First-principles data

antiperovskite Co3ZnN, spins ferromagnetic / revPBE / DOS within ~0.4 eV of EF: 0.900 states/eV per atom / spin polarization around the Fermi energy: -36.41 % / largest on-site spin moment: 0.997 Bohr magnetons
hexagonal ordered Si0.5Ge0.5 [P63/mmc, no. 194] / DFT (PBE) / mean atomic volume: 18.4 Å^3/atom